Calculated properties

Within PET-OMAD-S (machine-learned potential), a Zr2Al3(110) slab (space group P4/m) (t_film = 14.0 Å) is found to have an E_surf of 2.16 J m-2.

The (101) surface of Zr4CoAg (space group P4/mcc) (8.3 Å film) was studied in MACE-MPA-0 (machine-learned potential), where its E_surf equals 1.51 J m-2.

Within PET-OMat-S (machine-learned potential), a La3Pd(110) slab (space group Cmcm) (t_film = 7.3 Å) is found to have an E_surf of 0.84 J m-2.

The (110) surface of Zn2SnSiN4 (space group Pmn21) (8.4 Å film) was studied in MACE-MPA-0 (machine-learned potential), where its E_surf equals 1.33 J m-2.